Calculated properties

Crystal; Symmetry; Case; Theory; Result; experimental value
Sn3Ge4Si5; P3m1; -; DFT-PBEsol; "lattice parameter a 4.074 Å; unit cell dimension c 20.26 Å; ρ_calc 4.489 g/cm^3; mean nearest-neighbour distance 2.459 Å; distance from silicon to the closest atom in its first coordination shell 2.371 Å; maximum first-shell bond length around silicon 2.536 Å"; -
Bi1 Sb3 Se2 Te4; Imm2; P = 1.5 GPa; DFT-r2SCAN; "lattice parameter a 4.249 Å; b lattice parameter 6.310 Å; unit cell dimension c 22.08 Å; ρ_calc 6.971 g/cm^3; mean nearest-neighbour distance 2.993 Å; distance from selenium to the closest atom in its first coordination shell 2.944 Å"; -
Hf2N2O; C2/c; -3% biaxial strain in the (001) plane; DFT-r2SCAN; "lattice parameter a 9.226 Å; b lattice parameter 5.222 Å; unit cell dimension c 5.793 Å; ρ_calc 11.13 g/cm^3; mean nearest-neighbour distance 2.046 Å; distance from oxygen to the closest atom in its first coordination shell 2.086 Å"; -
WVC2; Pmm2; -2.25% biaxial strain in the (100) plane; DFT-PBE; "lattice parameter a 2.804 Å; b lattice parameter 2.816 Å; unit cell dimension c 4.869 Å; ρ_calc 11.18 g/cm^3; mean nearest-neighbour distance 2.134 Å; distance from tungsten to the closest atom in its first coordination shell 2.161 Å"; -
ordered In0.75Ga0.25Se; P3m1; -; PBE+D3(BJ); "lattice parameter a 3.962 Å; unit cell dimension c 16.60 Å; ρ_calc 5.372 g/cm^3; mean nearest-neighbour distance 2.616 Å; distance from indium to the closest atom in its first coordination shell 2.627 Å; maximum first-shell bond length around indium 2.789 Å"; -
ordered Mo0.75W0.25S2; Imm2; -; PBE+D3(BJ); "lattice parameter a 3.150 Å; b lattice parameter 24.16 Å; unit cell dimension c 5.456 Å; ρ_calc 5.823 g/cm^3; mean nearest-neighbour distance 2.400 Å; distance from tungsten to the closest atom in its first coordination shell 2.399 Å"; -
Hf2Cr3Ru; P63/mmc; -; DFT-PBE; "lattice parameter a 4.968 Å; unit cell dimension c 8.521 Å"; -
L12 Ni3Fe; Pm-3m; -; DFT-PBEsol; "lattice parameter a 3.488 Å; ρ_calc 9.076 g/cm^3; mean nearest-neighbour distance 2.466 Å"; a = 3.552 Å (ordered Cu3Au type)